Simulation summary

amorphous InGaZnO₄ (a-InGaZnO₄), O atom (bonded to 1 Ga and 2 Zn; 3.58 Å from the defect) at interstitial H (charge -1; as a hydroxyl; nearest metals Zn at 2.4 Å, Ga at 2.5 Å, Ga at 2.7 Å, Zn at 2.9 Å and Zn at 2.9 Å) | r²SCAN (remark: not checked against measurements; a learned potential made the glass; it may ionize in a larger cell; metals trap two of the electrons, and in HSE06 such forms are almost never as stable as charge +1; without the cell's charged background, about 0.2 eV higher per unit of positive charge; with the core hole its sign may differ) | initial-state ΔBE(O 1s) vs. the O mean in the defect-free film: -0.45 eV | O 1s binding energy shift without final-state effects, relative to the same atom in the absence of the defect: -0.07 eV